Calculated properties

At the CCSD(T)//ωB97X-D3(BJ) level, the gas-phase dissociative ionization e⁻ + GeH2FCl → GeH2Cl⁺ + F + 2 e⁻ (remark: not checked against measurements) shows a thermodynamic threshold (T = 0 K) of 13.41 eV.
At the r²SCAN-D4//ωB97X-D3(BJ) level, the gas-phase dissociative electron attachment e⁻ + Mg(EtCp)2 → Mg(EtCp) + EtCp⁻ (remark: not checked against measurements) shows a thermodynamic threshold (T = 0 K) of 1.66 eV.
At the B2GP-PLYP-D3(BJ)//ωB97X-D3(BJ) level, the ReOCl3 + O⁻ channel of DEA to gaseous ReO2Cl3 (remark: not checked against measurements) shows a thermodynamic threshold (T = 0 K) of 3.53 eV.
According to B2GP-PLYP-D3(BJ)//ωB97X-D3(BJ), the gas-phase dissociative ionization e⁻ + RhCp(C2H4) → Rh(C2H4) + Cp⁺ + 2 e⁻ (remark: not checked against measurements) has a thermodynamic threshold (T = 0 K) of 11.68 eV.
According to r²SCAN-D4//ωB97X-D3(BJ), the electron-induced dipolar dissociation of gaseous OsS2 into S⁻ and OsS⁺ (remark: not checked against measurements; a ground state's spin is unsure) has a thermodynamic threshold (T = 0 K) of 11.40 eV.
According to CCSD(T)//ωB97X-D3(BJ), the SiHFBr + I⁻ channel of DEA to gaseous SiHFBrI (remark: not checked against measurements) has a thermodynamic threshold (T = 0 K) of 0.24 eV.
According to CCSD(T)//ωB97X-D3(BJ), the gas-phase dissociative ionization e⁻ + NEtMe → C2H5⁺ + NMe + 2 e⁻ (parent molecule: ethylmethylaminyl radical) (remark: not checked against measurements) has a thermodynamic threshold (T = 0 K) of 11.17 eV.
At the B2GP-PLYP-D3(BJ)//ωB97X-D3(BJ) level, the gas-phase dissociative electron attachment e⁻ + C2F5CN → CF2CN⁻ + CF3 (parent molecule: pentafluoropropionitrile) (remark: not checked against measurements) shows a thermodynamic threshold (T = 0 K) of 1.70 eV.
At the CCSD(T)//ωB97X-D3(BJ) level, the gas-phase dissociative ionization e⁻ + SnH2(OMe)2 → SnH(OMe)2⁺ + H + 2 e⁻ (remark: not checked against measurements) shows a thermodynamic threshold (T = 0 K) of 10.42 eV.
According to B2GP-PLYP-D3(BJ)//ωB97X-D3(BJ), the GeH2(CF3) + H⁻ channel of DEA to gaseous GeH3(CF3) (remark: not checked against measurements) has a thermodynamic threshold (T = 0 K) of 3.06 eV.
According to B2GP-PLYP-D3(BJ)//ωB97X-D3(BJ), the gas-phase dissociative electron attachment e⁻ + CuH(hfac) → Cu(hfac)⁻ + H (hfac: hexafluoroacetylacetonato) (remark: not checked against measurements; the double hybrid and the other functionals disagree) has a thermodynamic threshold (T = 0 K) of -0.42 eV.
At the PBE0-D3(BJ)//ωB97X-D3(BJ) level, the gas-phase ion-pair formation e⁻ + SnMeI → SnI⁺ + CH3⁻ + e⁻ (remark: not checked against measurements) shows a thermodynamic threshold (T = 0 K) of 9.34 eV.
At the B2GP-PLYP-D3(BJ)//ωB97X-D3(BJ) level, the gas-phase dissociative ionization e⁻ + MoCl5(SH) → MoCl5⁺ + SH + 2 e⁻ (remark: not checked against measurements) shows a thermodynamic threshold (T = 0 K) of 10.04 eV.
According to CCSD(T)//ωB97X-D3(BJ), the gas-phase dissociative electron attachment e⁻ + Al(nPr)Cl2 → AlCl2 + nPr⁻ (remark: not checked against measurements) has a thermodynamic threshold (T = 0 K) of 3.42 eV.
According to ωB97M-V//ωB97X-D3(BJ), the gas-phase ion-pair formation e⁻ + Rh(thd)(CO)2 → Rh(thd)(CO)⁻ + CO⁺ + e⁻ (thd: 2,2,6,6-tetramethyl-3,5-heptanedionato) (remark: not checked against measurements) has a thermodynamic threshold (T = 0 K) of 14.73 eV.
At the B2GP-PLYP-D3(BJ)//ωB97X-D3(BJ) level, the gas-phase dissociative electron attachment e⁻ + SiMe3(OCH2CF3) → SiMe2(OCH2CF3)⁻ + CH3 (remark: not checked against measurements) shows a thermodynamic threshold (T = 0 K) of 2.62 eV.
At the ωB97M-V//ωB97X-D3(BJ) level, the gas-phase dissociative ionization e⁻ + Mg(EtCp) → Mg + EtCp⁺ + 2 e⁻ (remark: not checked against measurements; unsure, as CCSD(T) disagrees; a ground state's spin is unsure) shows a thermodynamic threshold (T = 0 K) of 9.53 eV.
According to PBE0-D3(BJ)//ωB97X-D3(BJ), the gas-phase dissociative electron attachment e⁻ + InMe(OMe)2 → InMe(OMe) + OCH3⁻ (remark: not checked against measurements) has a thermodynamic threshold (T = 0 K) of 1.48 eV.
According to B2GP-PLYP-D3(BJ)//ωB97X-D3(BJ), the gas-phase dissociative electron attachment e⁻ + InH2Me → InHMe⁻ + H (remark: not checked against measurements) has a thermodynamic threshold (T = 0 K) of 1.69 eV.
According to CCSD(T)//ωB97X-D3(BJ), the gas-phase ion-pair formation e⁻ + Me2S2 → CH3SSCH2⁺ (rearranged) + H⁻ + e⁻ (parent molecule: dimethyl disulfide) (remark: not checked against measurements) has a thermodynamic threshold (T = 0 K) of 10.12 eV.
At the CCSD(T)//ωB97X-D3(BJ) level, gas-phase dissociative attachment (e + SnCl2(NH3) → NH3 + SnCl2⁻) (remark: not checked against measurements) shows a thermodynamic threshold (T = 0 K) of -0.69 eV.
At the ωB97M-V//ωB97X-D3(BJ) level, the gas-phase dissociative ionization e⁻ + GaF(OH)2 → GaF(OH) + OH⁺ + 2 e⁻ (remark: not checked against measurements) shows a thermodynamic threshold (T = 0 K) of 17.21 eV.
At the ωB97M-V//ωB97X-D3(BJ) level, the gas-phase dissociative electron attachment e⁻ + GaH3(NMe3) → GaH2(NMe3) + H⁻ (remark: not checked against measurements) shows a thermodynamic threshold (T = 0 K) of 2.81 eV.
According to ωB97M-V//ωB97X-D3(BJ), the gas-phase dissociative ionization e⁻ + IrCp(CO)(NH3) → IrCp(CO) + NH3⁺ + 2 e⁻ (remark: not checked against measurements; a ground state's spin is unsure) has a thermodynamic threshold (T = 0 K) of 11.64 eV.
According to r²SCAN-D4//ωB97X-D3(BJ), the gas-phase dissociative ionization e⁻ + Al(GeH3)Cl2 → AlCl2 + GeH3⁺ + 2 e⁻ (remark: not checked against measurements) has a thermodynamic threshold (T = 0 K) of 10.93 eV.
According to ωB97M-V//ωB97X-D3(BJ), dissociative ionization of gaseous MoO2HCl into MoO2Cl + H⁺ + 2 e⁻ by electron impact (remark: not checked against measurements) has a thermodynamic threshold (T = 0 K) of 16.37 eV.
At the CCSD(T)//ωB97X-D3(BJ) level, the electron-induced dipolar dissociation of gaseous SiHCl3 into H⁻ and SiCl3⁺ (remark: not checked against measurements) shows a thermodynamic threshold (T = 0 K) of 11.05 eV.
At the r²SCAN-D4//ωB97X-D3(BJ) level, the gas-phase ion-pair formation e⁻ + ZnEtI → ZnI⁻ + C2H5⁺ + e⁻ (remark: not checked against measurements) shows a thermodynamic threshold (T = 0 K) of 8.67 eV.
At the B2GP-PLYP-D3(BJ)//ωB97X-D3(BJ) level, the gas-phase dissociative electron attachment e⁻ + MoCp(OH) → MoCp⁻ + OH (remark: not checked against measurements) shows a thermodynamic threshold (T = 0 K) of 4.57 eV.
At the B2GP-PLYP-D3(BJ)//ωB97X-D3(BJ) level, the gas-phase ion-pair formation e⁻ + SiF2(OiPr) → SiF2⁻ + OiPr⁺ (rearranged) + e⁻ (remark: not checked against measurements) shows a thermodynamic threshold (T = 0 K) of 8.33 eV.
According to CCSD(T)//ωB97X-D3(BJ), the gas-phase ion-pair formation e⁻ + AlMe(NH2)2 → Al(NH2)2⁺ + CH3⁻ + e⁻ (remark: not checked against measurements) has a thermodynamic threshold (T = 0 K) of 10.23 eV.
According to B2GP-PLYP-D3(BJ)//ωB97X-D3(BJ), the NCO⁺ + SbH2 + 2e⁻ fragmentation channel of gas-phase SbH2(NCO) under electron impact (remark: not checked against measurements) has a thermodynamic threshold (T = 0 K) of 15.00 eV.